1. Ca2CoSi2O7 [P-421m]: r²SCAN+U electron density-of-states effective mass 0.49 m₀, effective density of states in the conduction band at 300 K 8.7e+18 per cm³, energy distance to the next-lowest conduction band with the same spin orientation 0.56 eV, effective mass of holes 22 m₀, m$_{h}$* (DOS) 15 m₀, N$_{v}$ at 300 K 1.4e+21 per cm³
2. Bi$_{2}$ZnPdO$_{6}$ [R3, No. 146]: r²SCAN electron density-of-states effective mass 1.5 m₀, effective density of states in the conduction band at 300 K 4.5e+19 per cm³, energy separation to the next conduction band 1.30 eV, effective mass of holes 2.4 m₀, m$_{h}$* (DOS) 3.5 m₀, N$_{v}$ at 300 K 1.6e+20 per cm³
3. KGeAs [P6$_{3}$mc, No. 186]: r²SCAN+rVV10 electron density-of-states effective mass 0.12 m₀, effective density of states in the conduction band at 300 K 1e+18 per cm³, energy separation to the next conduction band 0.47 eV, effective mass of holes 0.37 m₀, m$_{h}$* (DOS) 1.2 m₀, N$_{v}$ at 300 K 3.2e+19 per cm³
4. KTl$_{2}$F$_{3}$ [Immm, No. 71]: r²SCAN electron density-of-states effective mass 1.4 m₀, effective density of states in the conduction band at 300 K 4.3e+19 per cm³, energy separation to the next conduction band 0.49 eV, effective mass of holes 0.92 m₀, m$_{h}$* (DOS) 2.4 m₀, N$_{v}$ at 300 K 9.1e+19 per cm³
5. cubic K$_{2}$LiAlF$_{6}$: r²SCAN electron density-of-states effective mass 0.56 m₀, effective density of states in the conduction band at 300 K 1.1e+19 per cm³, energy separation to the next conduction band 2.17 eV, effective mass of holes 4.2 m₀, m$_{h}$* (DOS) 15 m₀, N$_{v}$ at 300 K 1.4e+21 per cm³
6. LiTlCoF$_{6}$ [P4$_{2}$nm, No. 102]: r²SCAN+U electron density-of-states effective mass 0.66 m₀, effective density of states in the conduction band at 300 K 1.3e+19 per cm³, energy distance to the next-lowest conduction band with the same spin orientation 0.86 eV, m$_{h}$* (DOS) 29 m₀, N$_{v}$ at 300 K 3.8e+21 per cm³, spacing between the uppermost valence band and the next one of like spin 0.00 eV
7. C$_{20}$H$_{22}$Mo$_{2}$N$_{2}$O$_{8}$ [P-1, No. 2]: r²SCAN+rVV10 electron density-of-states effective mass 8.3 m₀, effective density of states in the conduction band at 300 K 6e+20 per cm³, energy separation to the next conduction band 1.33 eV, effective mass of holes 34 m₀, m$_{h}$* (DOS) 17 m₀, N$_{v}$ at 300 K 1.7e+21 per cm³
8. Ba$_{2}$YFeO$_{5}$ [P2$_{1}$/c, No. 14]: r²SCAN+U electron density-of-states effective mass 17 m₀, effective density of states in the conduction band at 300 K 1.8e+21 per cm³, energy distance to the next-lowest conduction band with the same spin orientation 0.00 eV, effective mass of holes 19 m₀, m$_{h}$* (DOS) 8.7 m₀, N$_{v}$ at 300 K 6.5e+20 per cm³
9. Ca3FeScSi3O12 [Ia-3]: r²SCAN+U electron density-of-states effective mass 31 m₀, effective density of states in the conduction band at 300 K 4.2e+21 per cm³, energy distance to the next-lowest conduction band with the same spin orientation 0.00 eV, effective mass of holes 35 m₀, m$_{h}$* (DOS) 19 m₀, N$_{v}$ at 300 K 2.1e+21 per cm³
10. KTl$_{2}$InCl$_{6}$ [R-3, No. 148]: r²SCAN+rVV10 electron density-of-states effective mass 2.7 m₀, effective density of states in the conduction band at 300 K 1.1e+20 per cm³, energy separation to the next conduction band 1.07 eV, effective mass of holes 2.6 m₀, m$_{h}$* (DOS) 2.5 m₀, N$_{v}$ at 300 K 9.8e+19 per cm³
11. Ga$_{2}$TiF$_{6}$ [C2/m, No. 12]: r²SCAN+U+rVV10 electron density-of-states effective mass 27 m₀, effective density of states in the conduction band at 300 K 3.4e+21 per cm³, energy separation to the next conduction band 0.00 eV, effective mass of holes 1.6 m₀, m$_{h}$* (DOS) 3.6 m₀, N$_{v}$ at 300 K 1.7e+20 per cm³
12. KYbSiS4 [P21]: r²SCAN electron density-of-states effective mass 12 m₀, effective density of states in the conduction band at 300 K 1e+21 per cm³, energy distance to the next-lowest conduction band with the same spin orientation 0.03 eV, effective mass of holes 1.3 m₀, m$_{h}$* (DOS) 3.6 m₀, N$_{v}$ at 300 K 1.7e+20 per cm³
13. CsRb2FeCl5 [I4/mcm]: r²SCAN+U+rVV10 electron density-of-states effective mass 23 m₀, effective density of states in the conduction band at 300 K 2.8e+21 per cm³, energy distance to the next-lowest conduction band with the same spin orientation 0.39 eV, m$_{h}$* (DOS) 19 m₀, N$_{v}$ at 300 K 2.1e+21 per cm³, spacing between the uppermost valence band and the next one of like spin 0.73 eV
14. Cs$_{2}$Cu$_{2}$AuI$_{6}$ [C2/m, No. 12]: r²SCAN+rVV10 electron density-of-states effective mass 3.4 m₀, effective density of states in the conduction band at 300 K 1.6e+20 per cm³, energy distance to the next-lowest conduction band with the same spin orientation 1.59 eV, effective mass of holes 2.5 m₀, m$_{h}$* (DOS) 4.4 m₀, N$_{v}$ at 300 K 2.3e+20 per cm³
15. Na4FeIn3O8 [R-3m]: r²SCAN+U electron density-of-states effective mass 0.65 m₀, effective density of states in the conduction band at 300 K 1.3e+19 per cm³, energy distance to the next-lowest conduction band with the same spin orientation 0.15 eV, effective mass of holes 2.8 m₀, m$_{h}$* (DOS) 5.3 m₀, N$_{v}$ at 300 K 3e+20 per cm³
16. Sr2Al3O6F [P-1]: r²SCAN electron density-of-states effective mass 0.45 m₀, effective density of states in the conduction band at 300 K 7.5e+18 per cm³, energy separation to the next conduction band 1.20 eV, effective mass of holes 28 m₀, m$_{h}$* (DOS) 12 m₀, N$_{v}$ at 300 K 1.1e+21 per cm³
17. Na$_{2}$Cu(C$_{5}$O$_{5}$)$_{2}$·6H$_{2}$O [P-1, No. 2]: r²SCAN+rVV10 electron density-of-states effective mass 8.3 m₀, effective density of states in the conduction band at 300 K 6e+20 per cm³, energy distance to the next-lowest conduction band with the same spin orientation 0.56 eV, energy offset to the CBM of the other spin channel 0.62 eV, effective mass of holes 4.8 m₀, m$_{h}$* (DOS) 3.7 m₀
18. Gd2SiO5 [P21/c]: r²SCAN electron density-of-states effective mass 21 m₀, effective density of states in the conduction band at 300 K 2.3e+21 per cm³, energy distance to the next-lowest conduction band with the same spin orientation 0.00 eV, effective mass of holes 7.0 m₀, m$_{h}$* (DOS) 7.2 m₀, N$_{v}$ at 300 K 4.8e+20 per cm³
19. Ca$_{2}$FeTeO$_{6}$ [P-1, No. 2]: r²SCAN+U electron density-of-states effective mass 0.51 m₀, effective density of states in the conduction band at 300 K 9.1e+18 per cm³, energy distance to the next-lowest conduction band with the same spin orientation 0.91 eV, effective mass of holes 28 m₀, m$_{h}$* (DOS) 13 m₀, N$_{v}$ at 300 K 1.1e+21 per cm³
20. silver indium sulfide [R-3m, No. 166]: r²SCAN electron density-of-states effective mass 1.0 m₀, effective density of states in the conduction band at 300 K 2.6e+19 per cm³, energy separation to the next conduction band 3.04 eV, effective mass of holes 0.51 m₀, m$_{h}$* (DOS) 5.4 m₀, N$_{v}$ at 300 K 3.1e+20 per cm³
21. KBC$_{3}$F$_{5}$ [P2$_{1}$/c, No. 14]: r²SCAN electron density-of-states effective mass 9.2 m₀, effective density of states in the conduction band at 300 K 7e+20 per cm³, energy separation to the next conduction band 0.00 eV, effective mass of holes 17 m₀, m$_{h}$* (DOS) 13 m₀, N$_{v}$ at 300 K 1.2e+21 per cm³
22. BaGa$_{2}$Te$_{4}$ [Cccm, No. 66]: r²SCAN+rVV10 electron density-of-states effective mass 0.25 m₀, effective density of states in the conduction band at 300 K 3.2e+18 per cm³, energy separation to the next conduction band 1.34 eV, effective mass of holes 0.77 m₀, m$_{h}$* (DOS) 2.2 m₀, N$_{v}$ at 300 K 8.1e+19 per cm³
23. Cs$_{3}$NaPt$_{2}$(CN)$_{8}$·3H$_{2}$O [C2/c, No. 15]: r²SCAN+rVV10 electron density-of-states effective mass 1.7 m₀, effective density of states in the conduction band at 300 K 5.4e+19 per cm³, energy separation to the next conduction band 0.00 eV, effective mass of holes 0.95 m₀, m$_{h}$* (DOS) 5.5 m₀, N$_{v}$ at 300 K 3.2e+20 per cm³
24. Ca$_{4}$BiNSe [Cmcm, No. 63]: r²SCAN+rVV10 electron density-of-states effective mass 0.42 m₀, effective density of states in the conduction band at 300 K 6.9e+18 per cm³, energy separation to the next conduction band 0.52 eV, effective mass of holes 0.43 m₀, m$_{h}$* (DOS) 0.49 m₀, N$_{v}$ at 300 K 8.5e+18 per cm³
25. C$_{16}$H$_{14}$N$_{4}$O$_{2}$ [P-1, No. 2]: r²SCAN+rVV10 electron density-of-states effective mass 11 m₀, effective density of states in the conduction band at 300 K 9.2e+20 per cm³, energy separation to the next conduction band 0.12 eV, effective mass of holes 29 m₀, m$_{h}$* (DOS) 13 m₀, N$_{v}$ at 300 K 1.2e+21 per cm³
26. BaSr$_{2}$CuF$_{8}$ [P-1, No. 2]: r²SCAN electron density-of-states effective mass 17 m₀, effective density of states in the conduction band at 300 K 1.7e+21 per cm³, energy distance to the next-lowest conduction band with the same spin orientation 3.12 eV, energy offset to the CBM of the other spin channel 3.05 eV, effective mass of holes 22 m₀, m$_{h}$* (DOS) 10 m₀
27. zinc aluminum selenide [Pm, No. 6]: r²SCAN+rVV10 electron density-of-states effective mass 0.19 m₀, effective density of states in the conduction band at 300 K 2.2e+18 per cm³, energy separation to the next conduction band 0.41 eV, effective mass of holes 0.92 m₀, m$_{h}$* (DOS) 2.0 m₀, N$_{v}$ at 300 K 7.1e+19 per cm³
28. Li$_{3}$CaP$_{2}$ [Immm, No. 71]: r²SCAN electron density-of-states effective mass 1.8 m₀, effective density of states in the conduction band at 300 K 5.9e+19 per cm³, energy separation to the next conduction band 1.45 eV, effective mass of holes 0.62 m₀, m$_{h}$* (DOS) 1.5 m₀, N$_{v}$ at 300 K 4.7e+19 per cm³
29. K$_{2}$AgPu$_{3}$O$_{12}$ [C2/m, No. 12]: r²SCAN electron density-of-states effective mass 3.1 m₀, effective density of states in the conduction band at 300 K 1.4e+20 per cm³, energy distance to the next-lowest conduction band with the same spin orientation 0.09 eV, effective mass of holes 6.4 m₀, m$_{h}$* (DOS) 7.0 m₀, N$_{v}$ at 300 K 4.6e+20 per cm³
30. Rb2MnSnBr6 [Fm-3m]: r²SCAN+U+rVV10 electron density-of-states effective mass 0.87 m₀, effective density of states in the conduction band at 300 K 2.1e+19 per cm³, energy distance to the next-lowest conduction band with the same spin orientation 0.56 eV, effective mass of holes 1.1 m₀, m$_{h}$* (DOS) 2.2 m₀, N$_{v}$ at 300 K 8.2e+19 per cm³
31. rhombohedral Tl2CaMnCl6 [R-3, #148]: r²SCAN+U+rVV10 electron density-of-states effective mass 1.9 m₀, effective density of states in the conduction band at 300 K 6.6e+19 per cm³, energy distance to the next-lowest conduction band with the same spin orientation 0.13 eV, effective mass of holes 23 m₀, m$_{h}$* (DOS) 19 m₀, N$_{v}$ at 300 K 2e+21 per cm³
32. NpH$_{2}$Cl$_{8}$ [C2/m, No. 12]: r²SCAN+rVV10 electron density-of-states effective mass 15 m₀, effective density of states in the conduction band at 300 K 1.4e+21 per cm³, energy distance to the next-lowest conduction band with the same spin orientation 0.00 eV, energy offset to the CBM of the other spin channel 0.22 eV, effective mass of holes 3.2 m₀, m$_{h}$* (DOS) 3.8 m₀